| formula | case | method | remark | complexation free energy at 25 °C (reactant complex minus separated reactants) [kJ/mol] | Gibbs free energy change at 25 °C from the separated reactants to transition state 1 (Si-F bond-forming step) [kJ/mol] | Gibbs free energy at 25 °C of adduct intermediate Int1 referenced to the infinitely separated reactants [kJ/mol] | G_rel of TS2 (Si–O forming, 2 × H transfer, 25 °C, zero at isolated reactants) [kJ/mol] | Gibbs free energy change from the separated reactants to the second intermediate, an adduct, at 25 °C [kJ/mol] | Gibbs free energy of the third intermediate (adduct) relative to the separated reactants at 25 °C [kJ/mol] |
|---|---|---|---|---|---|---|---|---|---|
| reaction of the silicon oxynitride model cluster Si(OSiH3)(NH2)2-NHSiH3 with HF in water to break the Si–N bond | associative pathway, 3 additional explicit waters, etchant concentration 1 mol/L | LC-ωPBE-D3(BJ)/SMD//B3LYP-D4 | this method missed its lab check | 8.9 | 13.4 | -39.6 | 22.1 | -64.3 | -27.8 |